Computed values

ordered MgTe0.25Se0.5S0.25 (R-3m); MPB, on r2SCAN+rVV10 with the gap of HSE06; minimum center-to-center spacing of two waveguides at a wavelength of 1310 nm 1365 nm
LuCu3S3 (R-3); MPB, on r2SCAN with the gap of HSE06; minimum center-to-center spacing of two waveguides at a wavelength of 1310 nm 1121 nm
In2Mg3S6 (R3); MPB, on r2SCAN+rVV10 with the gap of HSE06; minimum center-to-center spacing of two waveguides at a wavelength of 1310 nm 1841 nm
ordered SrSe0.75S0.25 (R-3m); MPB, on r2SCAN with the gap of HSE06; minimum center-to-center spacing of two waveguides at a wavelength of 1310 nm 1857 nm